Simulation summary

Calculations on molybdenum triselenide (space group Cmcm) with r2SCAN+rVV10 yield a lattice constant a of 4.800 Å, a b of 16.51 Å, a lattice parameter c of 4.889 Å, a D_calc of 5.707 g/cm^3, a mean nearest-neighbour (NN) spacing of 2.387 Å and an average bond length from Mo to its 5 closest atoms of 2.469 Å.
With r2SCAN meta-GGA, we obtain for BaSrAu₄ (space group P6/mmm) a lattice constant a of 4.805 Å and a lattice parameter c of 8.040 Å.
Calculations on WMo₂C₃ (space group P6̄2m) with r2SCAN meta-GGA yield a lattice constant a of 5.043 Å and a lattice parameter c of 2.825 Å.
With r2SCAN+rVV10, we obtain for a Ni_{Li} center in lithium fluorosulfate (space group C2/m) (sublattice concentration 1/8) a lattice constant a of 8.634 Å, a b of 7.486 Å, a lattice parameter c of 4.643 Å, a mean dopant–neighbour distance over the 4 closest atoms of 2.033 Å and a volumetric strain based on volume per atom of 2.446 %.